Relaxed structures from a DFT study of Fe on Zn's site at the perfect screw dislocation in ZnSe (F-43m)

They can include metastable forms and reference structures, such as a clean host or a free molecule. Learned potentials proposed many of the starting structures, and made any amorphous part.

The defect in the dipole's cell (FeSe288Zn287, charge +1, net moment 5 μB), relaxed in r2SCAN:
576
Lattice="21.2817 -19.6264 2.0022 20.5827 19.6264 -2.0039 0 0 16.0278" pbc="T T T"
Zn 30.057 10.234 -0.952
Se 13.783 9.35 -0.828
Zn 13.803 6.891 -0.698
Zn 27.728 7.007 -0.687
Se 27.729 9.452 -0.722
Zn 16.101 10.161 -0.663
Se 16.094 12.617 -0.681
Se 20.755 9.395 -0.563
Zn 23.063 10.237 -0.581
Zn 18.404 13.446 -0.554
Zn 25.374 13.522 -0.622
Se 18.458 6.096 -0.519
Se 25.423 6.181 -0.511
Zn 20.76 6.942 -0.477
Se 23.061 12.69 -0.546
Se 18.382 15.9 -0.427
Zn 20.683 16.745 -0.375
Zn 18.486 3.643 -0.325
Zn 25.44 3.743 -0.314
Se 23.162 2.874 -0.239
Se 20.59 19.193 -0.108
Se 20.987 -0.426 0.089
Zn 16.351 0.35 0.069
Zn 23.269 0.435 0.107
Se 14.089 -0.509 0.166
Se 27.83 -0.387 0.179
Zn 21.04 -2.876 0.339
Se 5.659 2.917 0.308
Se 18.746 -3.725 0.378
Se 25.702 -3.65 0.435
Zn 35.918 3.593 0.421
Zn 14.109 -2.929 0.543
Zn 28.023 -2.864 0.533
Se 33.614 2.719 0.632
Zn 7.93 3.794 0.585
Se 7.962 6.223 0.716
Se 30.392 -6.94 0.803
Zn 11.804 -6.169 0.91
Se 11.802 -3.733 0.937
Zn 31.244 6.937 0.907
Zn 32.723 -6.173 1.031
Se 32.723 -3.72 0.971
Se 10.292 9.393 0.954
Se 31.228 9.385 1.013
Zn 10.309 6.934 1.06
Zn 12.62 10.173 1.15
Se 9.468 -6.941 1.163
Se 12.68 2.728 1.319
Se 14.966 6.057 1.341
Se 28.917 6.178 1.298
Zn 26.551 10.271 1.294
Zn 14.93 13.419 1.314
Zn 7.103 -2.856 1.428
Zn 35.033 -2.943 1.394
Se 17.27 9.352 1.357
Se 24.239 9.438 1.416
Zn 19.579 10.19 1.435
Se 19.576 12.645 1.449
Se 26.555 12.723 1.358
Se 4.772 -3.646 1.536
Zn 14.981 3.587 1.53
Zn 28.914 3.744 1.465
Se 21.939 6.141 1.539
Zn 17.275 6.894 1.461
Zn 24.237 6.99 1.486
Zn 21.884 13.485 1.469
Se 21.86 15.94 1.609
Se 34.994 -0.503 1.729
Se 19.68 2.834 1.711
Se 26.636 2.916 1.716
Zn 21.967 3.693 1.731
Se 6.889 -0.379 1.817
Zn 2.29 0.432 1.905
Zn 37.278 0.359 1.889
Se 17.527 -0.469 2.095
Se 24.476 -0.383 2.146
Zn 12.791 0.288 2.073
Zn 19.801 0.393 2.057
Zn 26.75 0.506 2.168
Zn 8.996 0.631 2.247
Se 20.018 -16.796 2.259
Zn 22.311 -15.936 2.254
Zn 4.484 3.74 2.324
Se 22.285 -13.488 2.439
Se 22.225 -3.679 2.362
Zn 17.57 -2.914 2.37
Zn 24.525 -2.839 2.408
Se 37.125 2.785 2.37
Zn 17.631 -12.73 2.504
Zn 24.587 -12.639 2.504
Zn 19.933 -9.432 2.533
Se 19.932 -6.979 2.513
Zn 22.236 -6.135 2.501
Se 15.278 -3.761 2.538
Se 15.318 -13.575 2.62
Se 17.625 -10.278 2.602
Se 24.586 -10.188 2.562
Se 26.897 -6.903 2.616
Zn 15.284 -6.203 2.636
Se 29.22 -3.64 2.602
Se 9.142 3.005 2.614
Zn 26.896 -9.359 2.688
Zn 32.463 3.628 2.746
Zn 12.976 -9.454 2.807
Zn 29.222 -6.113 2.769
Se 31.634 -0.456 2.767
Se 12.969 -7.008 2.883
Zn 31.563 -2.918 2.942
Se 32.405 6.071 2.864
Zn 10.651 -2.852 2.968
Se 33.891 -6.996 3.066
Se 11.476 6.089 3.11
Zn 30.055 10.233 3.051
Zn 8.3 -6.095 3.204
Se 10.78 -0.453 3.227
Zn 11.524 3.627 3.226
Se 13.784 9.348 3.184
Zn 13.803 6.889 3.312
Zn 27.717 7.013 3.298
Se 27.725 9.453 3.275
Zn 16.103 10.157 3.346
Se 16.098 12.612 3.329
Se 36.2 -3.755 3.407
Se 8.306 -3.633 3.373
Se 20.755 9.394 3.444
Zn 23.062 10.237 3.424
Zn 25.373 13.522 3.383
Se 30.128 2.815 3.486
Se 18.457 6.095 3.488
Se 25.415 6.179 3.488
Zn 20.758 6.942 3.529
Se 23.06 12.69 3.461
Zn 18.408 13.444 3.454
Zn 38.502 -2.92 3.59
Zn 3.583 -2.849 3.572
Se 16.192 2.784 3.589
Se 18.386 15.897 3.582
Zn 20.687 16.744 3.633
Zn 18.484 3.642 3.679
Zn 25.427 3.741 3.692
Zn 33.793 0.314 3.776
Se 23.149 2.874 3.757
Se 38.423 -0.474 3.875
Se 3.457 -0.397 3.875
Zn 40.711 0.389 3.925
Zn 5.716 0.496 3.87
Se 20.596 19.193 3.898
Se 20.979 -0.428 4.085
Zn 16.349 0.349 4.073
Zn 23.254 0.436 4.091
Se 23.482 -16.754 4.237
Se 14.087 -0.509 4.172
Se 28.039 -0.347 4.231
Zn 18.842 -15.981 4.294
Zn 21.039 -2.877 4.343
Se 5.659 2.918 4.315
Se 18.745 -3.726 4.383
Se 25.72 -3.632 4.443
Fe 30.33 0.508 4.42
Zn 35.937 3.595 4.428
Se 18.809 -13.533 4.486
Se 25.759 -13.443 4.508
Zn 21.114 -12.683 4.453
Se 21.108 -10.231 4.532
Se 23.417 -6.93 4.517
Zn 18.757 -6.177 4.514
Zn 14.107 -2.929 4.549
Zn 16.455 -9.468 4.62
Zn 23.415 -9.386 4.559
Se 16.453 -7.019 4.629
Zn 25.726 -6.099 4.597
Zn 28.039 -2.851 4.563
Se 33.635 2.716 4.636
Zn 7.93 3.795 4.593
Zn 14.157 -12.745 4.658
Zn 28.063 -12.609 4.701
Se 28.068 -10.162 4.712
Se 7.962 6.224 4.723
Se 14.137 -10.293 4.783
Se 30.39 -6.94 4.811
Zn 30.402 -9.403 4.924
Zn 11.803 -6.17 4.916
Se 11.801 -3.733 4.944
Zn 31.233 6.94 4.911
Zn 32.723 -6.185 5.043
Se 32.727 -3.724 4.978
Se 10.291 9.394 4.961
Se 31.225 9.388 5.017
Zn 10.309 6.935 5.067
Se 9.467 -6.941 5.168
Zn 12.619 10.176 5.16
Se 12.68 2.727 5.326
Se 14.966 6.056 5.349
Se 28.903 6.186 5.273
Zn 26.55 10.272 5.295
Zn 14.933 13.416 5.322
Zn 35.042 -2.954 5.409
Zn 7.103 -2.855 5.434
Zn 28.874 3.762 5.436
Se 17.271 9.35 5.367
Se 24.239 9.438 5.421
Zn 19.58 10.189 5.443
Se 26.554 12.723 5.362
Se 4.772 -3.646 5.543
Zn 14.981 3.587 5.538
Se 21.937 6.14 5.544
Zn 17.276 6.892 5.47
Zn 24.235 6.989 5.488
Se 19.577 12.644 5.458
Zn 21.885 13.485 5.477
Se 21.861 15.939 5.617
Se 19.675 2.833 5.716
Se 26.607 2.891 5.701
Zn 21.962 3.692 5.733
Se 34.982 -0.512 5.751
Se 6.89 -0.379 5.823
Zn 2.294 0.433 5.911
Zn 37.274 0.351 5.907
Se 17.524 -0.47 6.099
Se 24.442 -0.399 6.121
Zn 12.791 0.288 6.08
Zn 19.798 0.392 6.057
Zn 26.708 0.466 6.146
Se 20.018 -16.797 6.268
Zn 22.312 -15.937 6.262
Zn 8.996 0.631 6.253
Zn 4.485 3.741 6.331
Se 22.285 -13.488 6.446
Se 22.22 -3.685 6.366
Zn 17.569 -2.915 6.376
Zn 24.518 -2.851 6.417
Se 37.125 2.779 6.382
Zn 17.634 -12.73 6.511
Zn 24.587 -12.639 6.511
Zn 19.933 -9.434 6.54
Se 19.93 -6.981 6.519
Zn 22.234 -6.14 6.508
Se 15.277 -3.761 6.543
Se 31.534 -0.352 6.546
Se 15.321 -13.575 6.629
Se 17.624 -10.278 6.608
Se 24.586 -10.188 6.569
Se 26.897 -6.902 6.625
Zn 15.283 -6.203 6.642
Se 29.209 -3.643 6.619
Se 9.142 3.006 6.62
Zn 26.896 -9.359 6.696
Zn 32.457 3.667 6.748
Zn 12.973 -9.454 6.813
Zn 29.223 -6.119 6.782
Se 12.967 -7.008 6.888
Zn 31.524 -2.854 6.894
Se 32.412 6.105 6.867
Zn 10.651 -2.852 6.975
Se 33.891 -6.992 7.076
Se 11.477 6.089 7.117
Zn 30.054 10.236 7.057
Zn 8.3 -6.095 7.209
Se 10.78 -0.453 7.234
Zn 11.526 3.628 7.234
Se 13.785 9.35 7.191
Zn 13.804 6.89 7.319
Zn 27.713 7.014 7.292
Se 27.724 9.456 7.275
Se 16.097 12.613 7.338
Se 36.203 -3.761 7.417
Se 8.306 -3.633 7.379
Zn 16.104 10.158 7.355
Zn 23.063 10.236 7.431
Zn 25.374 13.522 7.39
Se 30.086 3.037 7.456
Se 18.458 6.094 7.496
Se 25.414 6.174 7.488
Zn 20.76 6.94 7.537
Se 20.756 9.393 7.452
Se 23.062 12.689 7.468
Zn 18.407 13.443 7.463
Zn 38.504 -2.922 7.597
Zn 3.584 -2.849 7.58
Se 16.192 2.784 7.597
Se 18.386 15.896 7.591
Zn 20.686 16.743 7.641
Zn 18.484 3.641 7.687
Zn 25.419 3.734 7.681
Zn 33.782 0.382 7.762
Se 23.141 2.871 7.758
Se 38.435 -0.477 7.88
Se 3.459 -0.397 7.882
Zn 40.718 0.389 7.93
Zn 5.718 0.496 7.877
Zn 29.923 0.687 7.911
Se 20.598 19.192 7.905
Se 20.971 -0.431 8.085
Zn 16.349 0.348 8.079
Zn 23.247 0.433 8.086
Se 23.483 -16.753 8.245
Se 14.087 -0.509 8.178
Se 27.839 -0.386 8.237
Zn 18.843 -15.985 8.305
Zn 21.036 -2.879 8.349
Se 5.66 2.918 8.322
Se 18.742 -3.727 8.389
Zn 35.927 3.592 8.435
Se 18.807 -13.536 8.493
Se 25.76 -13.442 8.515
Zn 21.112 -12.686 8.461
Se 21.105 -10.235 8.539
Se 23.409 -6.938 8.525
Zn 18.758 -6.177 8.521
Se 25.703 -3.648 8.454
Zn 16.458 -9.463 8.627
Zn 23.411 -9.393 8.567
Se 16.453 -7.016 8.635
Zn 25.717 -6.109 8.608
Zn 14.107 -2.929 8.555
Zn 28.024 -2.866 8.585
Se 33.611 2.731 8.633
Zn 7.931 3.796 8.599
Zn 14.164 -12.73 8.665
Zn 28.064 -12.606 8.708
Se 28.071 -10.159 8.719
Se 7.963 6.225 8.73
Se 14.141 -10.282 8.789
Se 30.394 -6.934 8.819
Zn 30.405 -9.396 8.932
Zn 11.803 -6.169 8.922
Se 11.801 -3.733 8.95
Se 32.698 -3.666 8.948
Zn 31.234 6.952 8.924
Zn 32.716 -6.13 9.029
Se 10.292 9.397 8.967
Se 31.227 9.4 9.025
Zn 10.31 6.938 9.073
Se 9.466 -6.939 9.174
Zn 12.616 10.192 9.158
Se 12.682 2.728 9.334
Se 28.889 6.245 9.292
Zn 26.552 10.272 9.301
Zn 14.923 13.432 9.323
Zn 7.103 -2.855 9.442
Zn 35.025 -2.918 9.395
Se 14.968 6.056 9.357
Se 17.272 9.35 9.375
Se 24.242 9.436 9.427
Se 26.556 12.724 9.369
Zn 14.984 3.587 9.547
Zn 28.837 3.832 9.468
Zn 17.278 6.892 9.478
Zn 24.24 6.987 9.493
Zn 19.582 10.188 9.451
Se 19.577 12.643 9.466
Zn 21.885 13.483 9.484
Se 4.773 -3.646 9.55
Se 21.941 6.138 9.551
Se 21.861 15.938 9.625
Se 34.982 -0.491 9.73
Se 19.676 2.831 9.724
Se 26.588 2.915 9.708
Zn 21.963 3.69 9.742
Se 6.892 -0.378 9.831
Zn 37.263 0.35 9.901
Zn 2.296 0.432 9.918
Se 17.523 -0.47 10.106
Se 24.392 -0.4 10.135
Zn 12.795 0.289 10.088
Zn 19.797 0.391 10.062
Zn 26.638 0.497 10.172
Se 20.019 -16.798 10.278
Zn 22.312 -15.937 10.27
Zn 8.999 0.631 10.26
Zn 4.485 3.74 10.338
Se 22.21 -3.689 10.374
Zn 17.568 -2.915 10.383
Zn 24.508 -2.852 10.424
Se 37.117 2.78 10.388
Se 22.285 -13.489 10.454
Zn 17.631 -12.733 10.519
Zn 24.587 -12.64 10.518
Zn 19.931 -9.437 10.547
Se 19.927 -6.984 10.526
Zn 22.23 -6.143 10.516
Se 15.317 -13.576 10.635
Se 17.623 -10.28 10.615
Se 24.586 -10.189 10.577
Se 26.899 -6.903 10.633
Zn 15.284 -6.201 10.649
Se 15.276 -3.76 10.55
Se 29.229 -3.639 10.624
Se 31.647 -0.403 10.628
Se 9.143 3.006 10.627
Zn 26.897 -9.358 10.703
Zn 12.976 -9.447 10.821
Zn 29.224 -6.108 10.789
Zn 32.43 3.651 10.776
Se 12.968 -7.003 10.896
Zn 31.555 -2.818 10.945
Se 32.409 6.096 10.872
Zn 10.652 -2.851 10.982
Se 33.882 -6.975 11.065
Se 11.477 6.091 11.123
Zn 30.057 10.241 11.068
Zn 8.301 -6.093 11.217
Se 10.783 -0.452 11.242
Zn 11.526 3.629 11.24
Se 13.782 9.356 11.191
Zn 13.803 6.895 11.323
Zn 27.708 7.038 11.32
Se 27.722 9.475 11.292
Se 16.092 12.619 11.339
Se 36.189 -3.746 11.41
Se 8.307 -3.631 11.387
Se 30.066 3.024 11.43
Zn 16.1 10.165 11.358
Zn 23.067 10.233 11.439
Zn 25.377 13.518 11.399
Se 18.463 6.094 11.504
Se 25.413 6.186 11.502
Zn 20.766 6.938 11.546
Se 20.759 9.392 11.459
Se 23.063 12.687 11.476
Zn 18.403 13.447 11.467
Zn 3.584 -2.851 11.588
Zn 38.492 -2.917 11.6
Se 16.197 2.784 11.606
Se 18.38 15.9 11.594
Zn 20.682 16.744 11.646
Zn 29.911 0.649 11.747
Zn 18.49 3.64 11.698
Zn 25.414 3.747 11.697
Zn 33.701 0.315 11.805
Se 23.139 2.874 11.772
Se 38.433 -0.472 11.878
Se 3.459 -0.399 11.89
Zn 40.715 0.39 11.934
Zn 5.718 0.495 11.884
Se 20.593 19.193 11.912
Se 20.956 -0.433 12.099
Zn 16.355 0.349 12.09
Zn 23.225 0.435 12.106
Se 14.092 -0.507 12.187
Se 27.828 -0.381 12.214
Se 23.484 -16.754 12.252
Zn 18.834 -15.986 12.311
Se 5.66 2.917 12.329
Se 18.739 -3.729 12.397
Zn 21.032 -2.881 12.357
Zn 35.913 3.591 12.443
Se 18.806 -13.536 12.5
Se 25.76 -13.443 12.522
Zn 21.111 -12.687 12.468
Se 21.104 -10.235 12.546
Se 23.408 -6.939 12.531
Zn 18.755 -6.178 12.528
Se 25.701 -3.649 12.457
Zn 16.457 -9.465 12.634
Zn 23.411 -9.393 12.573
Se 16.451 -7.017 12.643
Zn 25.716 -6.109 12.612
Zn 14.11 -2.927 12.564
Zn 28.022 -2.86 12.569
Se 33.608 2.723 12.647
Zn 7.931 3.794 12.606
Zn 14.159 -12.734 12.673
Zn 28.064 -12.608 12.715
Se 28.069 -10.162 12.726
Se 7.962 6.223 12.737
Se 14.139 -10.284 12.796
Se 30.394 -6.94 12.824
Zn 30.403 -9.399 12.938
Zn 11.805 -6.166 12.93
Zn 31.24 6.947 12.931
Zn 32.721 -6.15 13.043
Se 11.803 -3.73 12.958
Se 32.711 -3.7 12.98
Se 10.292 9.395 12.974
Se 31.229 9.396 13.033
Zn 10.309 6.936 13.08
Se 9.469 -6.934 13.183
Zn 12.618 10.183 13.167
Se 12.681 2.728 13.34
Se 28.896 6.233 13.3
Zn 26.554 10.271 13.323
Zn 14.925 13.428 13.331
Zn 7.103 -2.856 13.449
Zn 35.023 -2.922 13.406
Se 14.967 6.058 13.36
Se 17.27 9.353 13.378
Se 24.242 9.438 13.44
Se 26.556 12.723 13.382
Zn 28.854 3.814 13.463
Zn 17.277 6.895 13.482
Zn 24.243 6.989 13.51
Zn 19.58 10.19 13.455
Se 19.575 12.645 13.47
Zn 21.884 13.484 13.489
Se 4.774 -3.649 13.558
Zn 14.983 3.588 13.551
Se 21.945 6.138 13.564
Se 21.859 15.939 13.63
Se 34.993 -0.493 13.739
Se 19.684 2.833 13.738
Se 26.597 2.917 13.715
Se 6.89 -0.38 13.839
Zn 21.973 3.69 13.76
Zn 2.292 0.432 13.925
Zn 37.267 0.354 13.9
Se 17.529 -0.468 14.12
Se 24.398 -0.399 14.141
Zn 12.793 0.29 14.094
Zn 19.805 0.392 14.085
Zn 26.646 0.498 14.161
Se 20.016 -16.797 14.283
Zn 22.309 -15.937 14.276
Zn 8.996 0.63 14.269
Zn 4.485 3.74 14.344
Se 22.211 -3.688 14.381
Zn 17.57 -2.914 14.393
Zn 24.51 -2.851 14.427
Se 37.117 2.783 14.393
Se 22.285 -13.489 14.461
Zn 17.629 -12.732 14.525
Zn 24.586 -12.641 14.525
Se 19.927 -6.983 14.533
Zn 22.23 -6.142 14.522
Se 15.317 -13.575 14.641
Se 17.623 -10.28 14.622
Se 24.586 -10.189 14.584
Zn 19.931 -9.436 14.554
Se 26.898 -6.904 14.638
Se 15.279 -3.759 14.559
Se 29.228 -3.641 14.62
Se 9.142 3.005 14.634
Zn 26.896 -9.359 14.709
Zn 15.285 -6.201 14.657
Se 31.682 -0.441 14.738
Zn 12.977 -9.449 14.828
Zn 29.223 -6.108 14.789
Zn 32.459 3.638 14.761
Se 12.969 -7.004 14.903
Se 32.413 6.088 14.881
Zn 10.653 -2.851 14.99
Zn 31.559 -2.846 14.962
Se 33.886 -6.987 15.08
Se 11.477 6.089 15.13
Zn 8.302 -6.094 15.226
Se 10.783 -0.452 15.248
Zn 11.525 3.628 15.247
Se 36.193 -3.749 15.421
Se 8.307 -3.632 15.395
Se 30.088 3.009 15.431
Zn 3.583 -2.851 15.593
Zn 38.494 -2.917 15.608
Se 16.194 2.785 15.611
Zn 33.733 0.314 15.813
Zn 29.913 0.638 15.754
Se 38.426 -0.47 15.888
Se 3.456 -0.399 15.897
Zn 40.711 0.39 15.943
Zn 5.715 0.495 15.891
Se 23.483 -16.754 16.258
Zn 18.833 -15.984 16.316
Se 18.806 -13.534 16.507
Se 25.76 -13.444 16.529
Zn 21.111 -12.686 16.474
Se 23.408 -6.938 16.538
Zn 18.759 -6.175 16.536
Se 21.104 -10.234 16.553
Zn 16.458 -9.464 16.641
Zn 23.411 -9.392 16.58
Zn 25.716 -6.109 16.616
Zn 14.159 -12.734 16.678
Zn 28.064 -12.609 16.722
Se 28.069 -10.162 16.733
Se 16.455 -7.016 16.65
Se 14.141 -10.285 16.803
Zn 30.402 -9.401 16.945
